Within r2SCAN+rVV10, AlBiO₆Te (P312) is found to have a ΔHf of -1.90 eV atom⁻¹.

A (10-11)-oriented surface of Ca₃Al₂O₆ (tricalcium aluminate) (R-3) was studied in r2SCAN meta-GGA (remark: may be polar), where its surface formation energy equals 1.52 J/m².

Within r2SCAN meta-GGA, TiCu3Zn (Cmcm) is found to have a total magnetic moment per atom of 0.00 μB per atom.

Within r2SCAN meta-GGA, BiLa₃O₆ (Ia-3) is found to have an elastic shear modulus of 41 GPa and an elastic modulus (E) of 110 GPa.

Within ensemble Monte Carlo (on r2SCAN's valleys corrected by HSE06, with an input set by hand), Mg3CdSe4 (P-43m) (bands: hse06, direction: fastest, kelvin: 300, field: 100, length: 50, screening: 0.131) (remark: with an input chosen by hand) is found to have a mean electron velocity over the first 50 nm of travel (E = 100 kV/cm) of 1.45 10⁷ cm/s and an electron mobility parallel to the electric field (Monte Carlo) of 220 cm²/(V s).

RbScSnO4 (C2/m) was studied in HSE06 hybrid DFT, where its ΔHf equals -2.38 eV atom⁻¹.

Within r2SCANh, B₃Ca₅FO₉ (Cm) (remark: without LO-TO splitting) is found to have a highest optical phonon frequency at Γ of 1360 1/cm.

Within r2SCAN meta-GGA, GdRuPO (P4/nmm) is found to have a bulk elastic modulus of 122 GPa.

BiTiNbO6 (Pna21) was studied in HSE06 hybrid DFT, where its theoretical minimum direct band gap equals 3.68 eV.

Within r2SCAN meta-GGA, P₂PrZn₂(0001) (P-3m1) is found to have a surface formation energy of 0.55 J/m².

Within r2SCAN meta-GGA, LiCd2InSe4 (Cm) (temperature: 300, carriers: holes, doping: 19) is found to have an AMSET p-type PF_best/PF_worst at room temperature and the optimal doping for the best axis of 1.8, a peak p-type ZT at room temperature with an assumed lattice thermal conductivity of 0.27, a hole deformation potential Ξh of 1.5 eV, an ion-clamped dielectric constant passed to AMSET of 5.8 and an AMSET input static dielectric constant ε0 of 9.5.

B₂CaO₆Ti (R-3) was studied in HSEsol, where its ΔHf equals -3.00 eV atom⁻¹.

Within HSE06 hybrid DFT, PrInO₃ (praseodymium indate) (Pnma) (remark: 4f levels left out) is found to have a theoretical VBM–CBM gap of 4.28 eV.

Co₃Ge₂Mn (P-3m1) (double counting: fixed, bands: r2scan, kelvin: 600, wavelength: 5000) was studied in r2SCAN+DMFT at 600 K with a fixed double counting, where its theoretical paramagnetic-state gap in the dynamical mean-field theory calculation of optical properties equals 0.0 eV, its reflectivity at 5000 nm (DMFT) equals 82 %, its DMFT-calculated linear absorption coefficient for 5000 nm light equals 24.0 per μm, its ratio of DMFT to DFT optical spectral weight up to 0.5 eV equals 69 %, its DMFT solar absorptance of a flat surface equals 43.8 % and its visible light transmittance of a 10 nm metal film (DMFT) equals 25 %.

Within r2SCAN+rVV10, Cs₂S₃Si(1 1 0) (C2/m) (remark: perhaps lowered by a distortion) is found to have a surface formation energy of 0.26 J/m².

Bi₂Zr (I4/mmm) was studied in r2SCAN+rVV10, where its total magnetic moment per atom equals 0.00 μB per atom.

HfPt₈ (I4/mmm) was studied in r2SCAN+rVV10, where its bulk elastic modulus equals 271 GPa.

AgGaLi₃ (P2₁/m) was studied in r2SCAN meta-GGA, where its mass per unit volume equals 4.21 g/cc, its energy above the convex hull of competing phases equals 8 meV per atom, its cohesive energy equals 2.34 eV atom⁻¹ and its density of states at the Fermi energy equals 0.24 per eV per atom.

Within r2SCAN+rVV10, Pm4HgS2 (P63/mmc) is found to have an elastic shear modulus of 25 GPa and an elastic modulus (E) of 67 GPa.

Lu₂PbTe₄ (P2/m) was studied in perturbation theory (r2SCAN), where its ion-clamped dielectric constant passed to AMSET equals 9.6.

Within r2SCAN meta-GGA, Al₄Fe₅ (I4/mmm) is found to have a total magnetic moment per atom of 1.38 μB per atom.

Within r2SCAN+rVV10, AlSe₆Ta₂ (C2/m) is found to have a mass per unit volume of 6.86 g/cc, an energy above the convex hull of competing phases of 53 meV per atom, a cohesive energy of 4.93 eV atom⁻¹ and a density of states at the Fermi energy of 0.33 per eV per atom.

F₇SrTa (P2₁/m) was studied in r2SCAN0, where its high-frequency dielectric constant ε∞ equals 2.26, its lowest zone-centre optical mode frequency equals 46 1/cm and its highest zone-centre vibrational frequency including the LO shift equals 685 1/cm.

Within r2SCAN+rVV10, B₇H₈O₁₆Sm (P-1) (remark: 4f moments left out) is found to have a total magnetic moment per atom of 0.00 μB per atom.